[DFT-HSE06] GaAuPdBa (space group R3m, no. 160): C13 = 32.29 GPa, C33 = 77.20 GPa, C44 = 13.88 GPa, νH = 0.341, polycrystalline longitudinal elastic wave velocity vl = 3.107 km s⁻¹, aggregate shear-wave velocity VS = 1.526 km s⁻¹
[DFT-HSE06] Pb2Bi2S5 (space group P3m1), P3m1 order with 21% unlike pairs (remark: doubtful: it includes the strain energy of another functional's geometry): formation energy = -0.3 eV per atom
[DFT-HSE06] Ga5Zn (space group Cmmm, no. 65): calculated energy band gap = 0.0 eV
[mTASK] ZnPb2MgTe4 (space group P3m1, no. 156): directional harmonic mean hole mass ⟨1/mh*⟩⁻¹ = 0.539 mₑ
[DFT-PBEsol] Ag3CoSc4 (space group P4/mmm, no. 123), +3.6% uniaxial deformation along [001], cell otherwise fixed: DOS within ~0.2 eV of EF = 0.889 states/eV per atom, DOS spin polarization near EF = -1.67 %, highest spin moment of any atom = 0.696 μB, E_MCA (positive: easy axis, negative: easy plane) = -0.003 meV atom⁻¹, magnetocrystalline anisotropy constant K (K > 0 for an easy axis) = -0.024 MJ/m³, orbital magnetic moment μL of the most magnetic species = 0.042 μB
[PET-OMat-S+D3(BJ) (machine-learned potential)] C2H9N4Te4P (space group Cc, no. 9), under an applied pressure of 2.5 GPa: lowest zone-centre optic mode frequency (negative when imaginary) = 19.97 cm-1
[DFT-HSE06] Bi5InEu2 (space group I4/mmm, no. 139) (remark: not the ground state): aggregate shear-wave velocity VS = 1.235 km s⁻¹, elastic Debye temperature θD = 132.0 K
[PBEsol+SOC] Hf5MoCo4 (space group P4/mmm), +4.5% shear strain between [100] and [001]: total magnetic moment per atom = 0.2 μB per atom